Calculated properties

When a Ga atom (bonded to 4 O; 3.85 Å from the defect) at an O vacancy holding two H (charge +2; as one H on metal and a hydroxyl; the missing O was bonded to 1 In, 1 Ga and 1 Zn; nearest metals Zn at 1.9 Å, Ga at 2.0 Å, In at 2.5 Å, Ga at 2.7 Å and Ga at 3.1 Å) in amorphous form of InGaZnO4 is calculated with DFT-r2SCAN (remark: not checked against measurements; a learned potential made the glass; without the cell's charged background, about 0.2 eV higher per unit of positive charge; with the core hole its sign may differ), the ΔEB(Ga 1s, initial state) with respect to the pristine-film Ga average is -0.11 eV and the change in the atom's initial-state Ga 1s binding energy on introducing the defect is -0.17 eV.